DFT results

| formula | system | functional | remark | result |
|---|---|---|---|---|
| Ge–Ge bond oxidation by H2O2 in water (GeH(GeH3)(SiH3)-GeH3 cluster model of SiGe) | microsolvated by 3 additional waters, 1 mol/L etchant, concerted oxidation | r2SCAN-D4/SMD//B3LYP-D4 | this method missed its lab check; B3LYP-D4 and ωB97M-V disagree, so the saddle may be misplaced; ωB97M-V's barriers for Ge and SiGe are far above those from measured etch rates | Gibbs energy of activation at 25 °C taken as the largest increase from the reactants or any preceding minimum 114.6 kJ/mol; log10 of the reaction rate per bond in 1/s from the Eyring equation at 25 °C with 1 M etchant -7.3 |
| HF-induced Zr–N bond rupture in the oxidized zirconium nitride surface model ZrF3-NHZr(OH)3 under aqueous conditions | explicit solvation by 3 further H2O, 1 mol dm⁻³ etchant, mechanism in which the metal first coordinates the new ligand | ωB97M-V/SMD//B3LYP-D4 | this method missed its lab check; the metal has fewer neighbors than in many solids, so may react far more easily than its film; the metal may hold too few waters; ωB97M-V's barriers on metals are below measured ones; forms with a further bridge, which can be much lower, were left out | Gibbs energy of activation at 25 °C taken as the largest increase from the reactants or any preceding minimum 60.8 kJ/mol; log10 of the reaction rate per bond in 1/s from the Eyring equation at 25 °C with 1 M etchant 2.1 |
| Ge–H bond scission by OH⁻(aq) in the Ge(GeH3)2(OH)-H cluster model of germanium | extra explicit waters: 3, etchant: 1 M, mechanism: associative, path: alternative to the lowest found | LC-ωPBE-D3(BJ)/SMD//B3LYP-D4 | this method missed its lab check; ωB97M-V's barriers for Ge and SiGe are far above those from measured etch rates | Gibbs energy of activation at 25 °C taken as the largest increase from the reactants or any preceding minimum 113.5 kJ/mol |
| aqueous HF + H3O⁺ etch step on an oxidized Zr nitride surface (cluster Zr(OH)3-NH2, Zr-N bond broken) | 3 additional explicit water molecules, 1 M preassociated etchant, incoming ligand binds to the metal first | ωB97M-V/C-PCM//B3LYP-D4 | this method missed its lab check; the metal has fewer neighbors than in many solids, so may react far more easily than its film; the metal may hold too few waters; ωB97M-V's barriers on metals are below measured ones | Gibbs energy of activation at 25 °C taken as the largest increase from the reactants or any preceding minimum 52.7 kJ/mol; log10(k_Eyring/s⁻¹) per bond at 25 °C with 1 mol/L pre-associated etchant 3.6 |
| cleavage of the Si–Si bond in the Si cluster model SiH2(SiH3)-SiH3 by aqueous NH2O⁻ | extra explicit waters: 3, etchant: 1 M, mechanism: associative, path: alternative to the lowest found | r2SCAN-D4/SMD//B3LYP-D4 | this method missed its lab check | Gibbs energy of activation at 25 °C taken as the largest increase from the reactants or any preceding minimum 69.4 kJ/mol |
| the aqueous cleavage of the In-N bond of [In(OH)3-NH2]⁻ (a cluster model of InN in an alkali) by acid hydrolysis with H3O⁺ | 3 further explicit waters, etchant at 1 mol/L, hydrolysis | ωB97M-V/SMD//B3LYP-D4 | this method missed its lab check; the metal has fewer neighbors than in many solids, so may react far more easily than its film; the metal may hold too few waters; ωB97M-V's barriers on metals are below measured ones | Gibbs energy of activation at 25 °C taken as the largest increase from the reactants or any preceding minimum 45.0 kJ/mol; log10 of the reaction rate per bond in 1/s from the Eyring equation at 25 °C with 1 M etchant 4.9 |
| aqueous cleavage of the Sn-O bond of Sn(OH)3-OZn(OH)(H2O)2 (a cluster model of an oxide of In, Ga, Zn or Sn, such as IGZO or ITO) by water | hydrolytic cleavage in neat water with 3 additional explicit waters | ωB97M-V/C-PCM//B3LYP-D4 | this method missed its lab check; the metal has fewer neighbors than in many solids, so may react far more easily than its film; the metal may hold too few waters; ωB97M-V's barriers on metals are below measured ones; forms with a further bridge, which can be much lower, were left out | Gibbs energy of activation at 25 °C taken as the largest increase from the reactants or any preceding minimum 53.0 kJ/mol; log10 of the reaction rate per bond in 1/s from the Eyring equation for pure water at 25 °C 3.5 |
| Ge–H bond cleavage by F⁻ in the germanium cluster model Ge(GeH3)(OH)2–H in aqueous solution | extra explicit waters: 3, etchant: 1 M, mechanism: associative, path: alternative to the lowest found | PBE0-D3(BJ)/SMD//B3LYP-D4 | this method missed its lab check; ωB97M-V's barriers for Ge and SiGe are far above those from measured etch rates | Gibbs energy of activation at 25 °C taken as the largest increase from the reactants or any preceding minimum 139.5 kJ/mol |
| aqueous-phase peracetic acid oxidation of the Ge-Si bond in a Ge(GeH3)(SiH3)(OH)-SiH3 cluster representing SiGe | 3 extra explicit H2O, [etchant] = 1 M, multistep oxidation pathway | ωB97M-V/SMD//B3LYP-D4 | this method missed its lab check; ωB97M-V's barriers for Ge and SiGe are far above those from measured etch rates | Gibbs energy of activation at 25 °C taken as the largest increase from the reactants or any preceding minimum 83.1 kJ/mol; log10 of the reaction rate per bond in 1/s from the Eyring equation at 25 °C with 1 M etchant -1.8; log_10 of the per-bond second-order Eyring rate constant (M⁻¹ s⁻¹) at 25 °C in the dilute limit -1.8 |
| Ge-H bond cleavage in GeH(SiH3)F-H (SiGe cluster model) by aqueous HF | 1 M etchant, 3 more waters treated explicitly, direct channel with no intermediate adduct, distinct from the lowest-lying path found | r2SCAN-D4/SMD//B3LYP-D4 | this method missed its lab check; ωB97M-V's barriers for Ge and SiGe are far above those from measured etch rates | Gibbs energy of activation at 25 °C taken as the largest increase from the reactants or any preceding minimum 104.6 kJ/mol |
| aqueous etch step in which H2O, aided by the F⁻ ion, breaks the Si-O bond of the SiO2 model cluster Si(OH)3-OSiH3 | extra explicit waters: 3, etchant: 1 M, mechanism: associative | DLPNO-CCSD(T)/CBS//B3LYP-D4 plus ωB97M-V/SMD solvation | this method missed its lab check | Gibbs energy of activation at 25 °C taken as the largest increase from the reactants or any preceding minimum 76.2 kJ/mol; log10 of the reaction rate per bond in 1/s from the Eyring equation at 25 °C with 1 M etchant -0.6 |
| the aqueous oxidation of the Ga-P bond of GaCl2(H2O)-PH2 (a cluster model of GaP) by Br2 | 3 further explicit waters, etchant at 1 mol/L, multistep oxidation | LC-ωPBE-D3(BJ)/SMD//B3LYP-D4 | this method missed its lab check; the metal has fewer neighbors than in many solids, so may react far more easily than its film; the metal may hold too few waters; ωB97M-V's barriers on metals are below measured ones | Gibbs energy of activation at 25 °C taken as the largest increase from the reactants or any preceding minimum 38.1 kJ/mol; log10 of the reaction rate per bond in 1/s from the Eyring equation at 25 °C with 1 M etchant 6.1 |
| OH⁻ attack on an Al(OH)2(H2O)-OAl(OH)2(H2O) cluster representing Al2O3 with Al–O bond rupture in aqueous medium | hydrolytic pathway, 1 M etchant, 3 added explicit waters | DLPNO-CCSD(T)/CBS//B3LYP-D4 plus ωB97M-V/SMD solvation | this method missed its lab check; the metal has fewer neighbors than in many solids, so may react far more easily than its film; the metal may hold too few waters; ωB97M-V's barriers on metals are below measured ones; forms with a further bridge, which can be much lower, were left out | Gibbs energy of activation at 25 °C taken as the largest increase from the reactants or any preceding minimum 32.1 kJ/mol; log10 of the reaction rate per bond in 1/s from the Eyring equation at 25 °C with 1 M etchant 7.2 |
| the aqueous cleavage of the Si-O bond of Si(OH)3-OSiH3 (a cluster model of SiO2) by OH⁻ | 4 further explicit waters, etchant at 1 mol/L, associative path | ωB97M-V/SMD//B3LYP-D4 | this method missed its lab check | Gibbs energy of activation at 25 °C taken as the largest increase from the reactants or any preceding minimum 61.2 kJ/mol; log10 of the reaction rate per bond in 1/s from the Eyring equation at 25 °C with 1 M etchant 2.1; log_10 of the per-bond second-order Eyring rate constant (M⁻¹ s⁻¹) at 25 °C in the dilute limit 5.9 |
| aqueous cleavage of the Si-Si bond of SiH2(OH)-SiH2CH3 (a cluster model of carbon-doped silicon) by OH⁻ | extra explicit waters: 3, etchant: 1 M, mechanism: associative | PBE0-D3(BJ)/SMD//B3LYP-D4 | this method missed its lab check | Gibbs energy of activation at 25 °C taken as the largest increase from the reactants or any preceding minimum 67.8 kJ/mol; log10 of the reaction rate per bond in 1/s from the Eyring equation at 25 °C with 1 M etchant 0.9 |
| the aqueous cleavage of the Si-N bond of SiF3-NH2 (a cluster model of silicon nitride) by H3PO4 | 3 further explicit waters, etchant at 1 mol/L, associative path | PBE0-D3(BJ)/SMD//B3LYP-D4 | this method missed its lab check; another path, with a much lower barrier, may be taken instead; ωB97M-V's Si-N barriers are far below those from measured etch rates | Gibbs energy of activation at 25 °C taken as the largest increase from the reactants or any preceding minimum 67.2 kJ/mol; log10 of the reaction rate per bond in 1/s from the Eyring equation at 25 °C with 1 M etchant 1.0 |
| aqueous cleavage of the Si-Si bond of Si(SiH3)(CH3)(OH)-SiH3 (a cluster model of silicon with carbon) by HF2⁻ | extra explicit waters: 3, etchant: 1 M, mechanism: associative | ωB97M-V/SMD//B3LYP-D4 | this method missed its lab check | Gibbs energy of activation at 25 °C taken as the largest increase from the reactants or any preceding minimum 63.3 kJ/mol; log10 of the reaction rate per bond in 1/s from the Eyring equation at 25 °C with 1 M etchant 1.7; log_10 of the per-bond second-order Eyring rate constant (M⁻¹ s⁻¹) at 25 °C in the dilute limit 1.7 |
| the aqueous cleavage of the Si-N bond of Si(NHSiH3)2(OH)-NHSiH3 (a cluster model of silicon nitride) by HCl | 3 further explicit waters, etchant at 1 mol/L, its parts already together, an alternative to the lowest path found, direct path with no adduct | r2SCAN-D4/SMD//B3LYP-D4 | this method missed its lab check; ωB97M-V's Si-N barriers are far below those from measured etch rates | Gibbs energy of activation at 25 °C taken as the largest increase from the reactants or any preceding minimum 55.6 kJ/mol |
| F⁻-induced Si–N bond scission in the SiCN model cluster Si(CH3)3-NHSiH3 in water | 3 extra explicit H2O, [etchant] = 1 M, direct route, no adduct | ωB97M-V/SMD//B3LYP-D4 | this method missed its lab check; ωB97M-V's Si-N barriers are far below those from measured etch rates | Gibbs energy of activation at 25 °C taken as the largest increase from the reactants or any preceding minimum 105.3 kJ/mol; log10 of the reaction rate per bond in 1/s from the Eyring equation at 25 °C with 1 M etchant -5.7; log_10 of the per-bond second-order Eyring rate constant (M⁻¹ s⁻¹) at 25 °C in the dilute limit -5.7 |
| aqueous reaction in which the HO2⁻ anion oxidizes the germanium–silicon bond of the SiGe model cluster Ge(OH)2F-SiH3 | 3 extra explicit H2O, [etchant] = 1 M, multistep oxidation pathway | ωB97M-V/C-PCM//B3LYP-D4 | this method missed its lab check; ωB97M-V's barriers for Ge and SiGe are far above those from measured etch rates | Gibbs energy of activation at 25 °C taken as the largest increase from the reactants or any preceding minimum 86.6 kJ/mol; log10 of the reaction rate per bond in 1/s from the Eyring equation at 25 °C with 1 M etchant -2.4 |
| reaction of Si(OH)2F-OH with HF in water that breaks the Si-O bond | extra explicit waters: 3, etchant: 1 M, mechanism: associative | ωB97M-V/C-PCM//B3LYP-D4 | this method missed its lab check | Gibbs energy of activation at 25 °C taken as the largest increase from the reactants or any preceding minimum 47.1 kJ/mol; log10 of the reaction rate per bond in 1/s from the Eyring equation at 25 °C with 1 M etchant 4.5 |
| silicon nitride wet-etch step in which water, aided by H2SO4, cleaves the Si-N bond of the model cluster SiF3-N(SiH3)2 in aqueous solution | associative mechanism, 3 additional explicit waters, preformed etchant complex at 1 mol/L | PBE0-D3(BJ)/SMD//B3LYP-D4 | this method missed its lab check; ωB97M-V's Si-N barriers are far below those from measured etch rates | Gibbs energy of activation at 25 °C taken as the largest increase from the reactants or any preceding minimum 54.2 kJ/mol; log10(k_Eyring/s⁻¹) per bond at 25 °C with 1 mol/L pre-associated etchant 3.3 |
| the aqueous cleavage of the Si-O bond of Si(CH3)2(OH)-OH (a cluster model of a low-k organosilicate) by HF2⁻ | 3 further explicit waters, etchant at 1 mol/L, associative path | ωB97M-V/C-PCM//B3LYP-D4 | this method missed its lab check | Gibbs energy of activation at 25 °C taken as the largest increase from the reactants or any preceding minimum 71.6 kJ/mol; log10 of the reaction rate per bond in 1/s from the Eyring equation at 25 °C with 1 M etchant 0.2 |
| rupture of the Si–O linkage of Si(OSiH3)2(OH)-OSiH3 (a molecular model of SiO2) on attack by HF together with HCl in water | associative mechanism, 3 additional explicit waters, preformed etchant complex at 1 mol/L | LC-ωPBE-D3(BJ)/SMD//B3LYP-D4 | this method missed its lab check | Gibbs energy of activation at 25 °C taken as the largest increase from the reactants or any preceding minimum 68.0 kJ/mol; log10(k_Eyring/s⁻¹) per bond at 25 °C with 1 mol/L pre-associated etchant 0.9 |
| F⁻-induced Si–O bond scission in the SiO2 model cluster Si(OH)3-OSiH3 in water | no further explicit waters, etchant at 1 mol/L, associative path | LC-ωPBE-D3(BJ)/SMD//B3LYP-D4 | this method missed its lab check; with so few waters the separated reactants lie too high, so the etchant seems too reactive | Gibbs energy of activation at 25 °C taken as the largest increase from the reactants or any preceding minimum 46.7 kJ/mol; log10 of the reaction rate per bond in 1/s from the Eyring equation at 25 °C with 1 M etchant 4.6 |
| H2SO4-induced Ti–N bond rupture in the oxidized titanium nitride surface model Ti(OH)3-NHTi(OH)3 under aqueous conditions | 3 further explicit waters, etchant at 1 mol/L, its parts already together, a second alternative to the lowest path found, a path on which the metal first binds the new group | r2SCAN-D4/SMD//B3LYP-D4 | this method missed its lab check; the metal has fewer neighbors than in many solids, so may react far more easily than its film; the metal may hold too few waters; ωB97M-V's barriers on metals are below measured ones; forms with a further bridge, which can be much lower, were left out | Gibbs energy of activation at 25 °C taken as the largest increase from the reactants or any preceding minimum 46.4 kJ/mol |
| silicon nitride wet-etch step in which water, aided by H3PO4, cleaves the Si-N bond of the model cluster SiF3-NH2 in aqueous solution | extra explicit waters: 3, etchant: 1 M, mechanism: associative, path: alternative to the lowest found | ωB97M-V/C-PCM//B3LYP-D4 | this method missed its lab check; ωB97M-V's Si-N barriers are far below those from measured etch rates | Gibbs energy of activation at 25 °C taken as the largest increase from the reactants or any preceding minimum 64.3 kJ/mol |
| aqueous cleavage of the Si-Si bond of Si(SiH3)(PH2)(OH)-SiH3 (a cluster model of silicon with phosphorus) by OH⁻ | extra explicit waters: 3, etchant: 1 M, mechanism: associative | LC-ωPBE-D3(BJ)/SMD//B3LYP-D4 | this method missed its lab check | Gibbs energy of activation at 25 °C taken as the largest increase from the reactants or any preceding minimum 62.1 kJ/mol; log10 of the reaction rate per bond in 1/s from the Eyring equation at 25 °C with 1 M etchant 1.9 |
| the aqueous cleavage of the Si-N bond of Si(NH2)2(OH)-NHSiH3 (a cluster model of silicon nitride) by acid hydrolysis with H3O⁺ | no further explicit waters, etchant at 1 mol/L, associative path | LC-ωPBE-D3(BJ)/SMD//B3LYP-D4 | this method missed its lab check; probably overstates the barrier, as another protonated group would leave first; with so few waters the separated reactants lie too high, so the etchant seems too reactive; ωB97M-V's Si-N barriers are far below those from measured etch rates | Gibbs energy of activation at 25 °C taken as the largest increase from the reactants or any preceding minimum 122.2 kJ/mol; log10 of the reaction rate per bond in 1/s from the Eyring equation at 25 °C with 1 M etchant -8.6 |
| aqueous oxidation of the Ge-Ge bond of Ge(SiH3)2(OH)-GeH3 (a cluster model of SiGe) by HO2⁻ | microsolvated by 3 additional waters, 1 mol/L etchant, concerted oxidation | ωB97M-V/C-PCM//B3LYP-D4 | this method missed its lab check; ωB97M-V's barriers for Ge and SiGe are far above those from measured etch rates | Gibbs energy of activation at 25 °C taken as the largest increase from the reactants or any preceding minimum 68.0 kJ/mol; log10 of the reaction rate per bond in 1/s from the Eyring equation at 25 °C with 1 M etchant 0.9 |
| HF-induced splitting of the Si–N bond in a water-solvated silicon nitride cluster (Si(NHSiH3)(NH2)2-NHSiH3) | extra explicit waters: 3, etchant: 1 M, mechanism: associative | r2SCAN-D4/SMD//B3LYP-D4 | this method missed its lab check; probably overstates the barrier, as another protonated group would leave first; ωB97M-V's Si-N barriers are far below those from measured etch rates | Gibbs energy of activation at 25 °C taken as the largest increase from the reactants or any preceding minimum 56.1 kJ/mol; log10 of the reaction rate per bond in 1/s from the Eyring equation at 25 °C with 1 M etchant 3.0 |
| aqueous cleavage of the Ge-Ge bond of Ge(GeH3)(OH)2-GeH3 (a cluster model of germanium) by two HF | associative mechanism, 3 additional explicit waters, preformed etchant complex at 1 mol/L | LC-ωPBE-D3(BJ)/SMD//B3LYP-D4 | this method missed its lab check; a lower path may exist; ωB97M-V's barriers for Ge and SiGe are far above those from measured etch rates | Gibbs energy of activation at 25 °C taken as the largest increase from the reactants or any preceding minimum 163.9 kJ/mol; log10(k_Eyring/s⁻¹) per bond at 25 °C with 1 mol/L pre-associated etchant -15.9 |